crystal, system, method, remark, "infrared intensity (per cell, field normal to the surface) [km/mol]"
hydroxylated (101) face of α-cristobalite SiO2 with 4.9 OH nm⁻² present as single silanols, "band of the umbrella of CH3 bonded to C (mixed with the wag of CH2 bonded to C and N; 3 modes per cell) at the reacting site after the step O-SiMe3* + SiH2(NEt2)2 → O-SiH2(NEt2)* + SiMe3(NEt2) (earlier: SiMe3(NMe2) binds at O-H and loses NMe2 as HNMe2), cell covering 1.6 square nanometres", GGA-PBEsol, not checked against measurements; the product may have lower forms, 23